crystal & space group & case & functional & remark & ionization energy [eV] \\
\hline
Cu$_2$ZnSiS$_3$Se(010) & Cm & 7.4 Å film & r2SCAN+D3(BJ) & - & 5.76 \\
Mg2HgSe3 & Cc & (010) surface, 19.1 Å film & r²SCAN & - & 6.29 \\
LiCNS & Pnma & (010) surface, 7.3 Å film & PBEsol & doubtful: the cells may differ in a second way, such as a distortion that only some of them made, so their differences needn't come from the stated change & 6.39 \\
Ca$_2$SnSe$_4$ (calcium tin selenide) & Pbam & (010) facet, 17.5 Å film & r2SCAN+SOC & - & 5.36 \\
Mg$_4$ZnSe$_5$ (magnesium zinc selenide) & R3m & (11-20) facet, 4.1 Å film & HSE06 & - & 6.75 \\
(010) M-terbium tantalate surface & - & 10.9 Å film & r²SCAN & doubtful: the cell isn't fully relaxed & 5.27 \\
NiCl2 & P63mc & sheet, 1 layer & TASK & - & 7.39 \\
Y$_2$SSe$_2$(010) & Immm & 11.2 Å film & LDA & - & 5.76 \\
RbHgBiBr$_6$ (rubidium mercury bismuth bromide) & P312 & (11-20) facet, 3.7 Å film & LDA & - & 6.33 \\
BaGaTaO$_5$ (barium gallium tantalum oxide) & C2/c & (110) facet, 10.7 Å film & rev-vdW-DF2 & - & 5.51 \\
Sn$_2$S$_3$ (tin sulfide) & - & 2D sheet & r2SCAN+D3(BJ) & - & 5.89 \\
LaBiO3 & P21/c & (010) surface, 12.7 Å film & HSE06 & doubtful: the cells may differ in a second way, such as a distortion that only some of them made, so their differences needn't come from the stated change & 5.38 \\